First-principles data

TlAgInBr5 (thallium silver indium bromide) (C2/c, monoclinic) by r2SCAN+rVV10 -> energy above hull 51 meV/atom, cohesive energy 2.76 eV/atom, density 5.15 g/cm³, formation energy with spin-orbit coupling -0.783 eV/atom
Y2ZrSb3 (yttrium zirconium antimonide) (I4/mmm, tetragonal) by r2SCAN+rVV10 -> resistivity times mean free path along worst axis 24.3 ×10⁻¹⁶ Ω m²
MgTi3N4 (Cmmm) by r2SCAN meta-GGA -> resistivity times mean free path along worst axis 11.4 ×10⁻¹⁶ Ω m²
LaNiCu2Ga (Imm2) by r2SCAN meta-GGA -> colour CIELAB (L*) 83, colour CIELAB (a*) 1, colour CIELAB (b*) 4, colour CIELAB (C*) 4